Computed values

compound, symmetry, system, method, remark, result
12H-CdI2, P-3m1, "isolated sheet, 2-layer slab", N12, -, E_vac − E_CBM 3.7 eV
Pt6Pd2Cu, P-6m2, "Ga substituting for Pt (next to 3 Cu and 9 Pt), 16.7% Ga", DFT-r2SCAN, -, electronic DOS in a window of about ±0.4 eV centered on the Fermi energy 1.007 states/eV per atom
HfZrV2Se8, C2/m, "isolated sheet, layer number N = 1", rVV10, -, cleavage energy 0.4 J/m²
PtPd4Ni4(110) surface, I4/mmm, 11.3 Å thick film, PBEsol+DMFT, -, maximum long-time d-shell magnetic moment in the paramagnetic phase 0.746 Bohr magnetons; instantaneous d-shell moment (maximum over sites) 1.060 Bohr magnetons; mass enhancement m*/m 2.388
Pt5Ni3Ge7Si, Pm, "Al replacing Ge (AlGe) (site 7 of 7), site fraction 1/21", BEEF-vdW, doubtful: it includes the strain energy of another functional's geometry, substitution energy -0.8 eV
CaAg2GeS4, I222, -, GW (G₀W₀@HSE06), -, strong-absorption edge at α = 10 × 10⁴ cm⁻¹ 3.615 eV; reflectance R at λ = 589 nm 19.30 %; refractive index at 589 nm 2.567; imaginary part of the refractive index at 589 nm 0.010; refractive index at 193 nm 2.556; imaginary part of the refractive index at 193 nm 1.437
TaPd8, I4/mmm, "(100) surface, 4.1 Å film", PET-MAD-S 1.6 (machine-learned potential), -, surface energy σ 1.9 J/m²
GaAlPSb, Cm, -, r2SCAN+rVV10, -, formation energy -0.4 eV per atom